Computed values

S replacing O near the interface of amorphous HfO2 on a single WS2 layer, within a-HfO2, 6.0 Å beyond interface 1, first shell of 3 Hf | HSE06+D3(BJ) (remark: one site in one model; this method missed its lab check) | E(+2/0) − Ev, 1L-WS2 0.60 eV | thermodynamic (+2/0) charge-state transition level below the CB minimum of single-layer WS2 1.47 eV | ε(+2/0) − E_VBM, a-HfO2 1.90 eV | E_CBM(a-HfO2) − ε(+2/0) 3.66 eV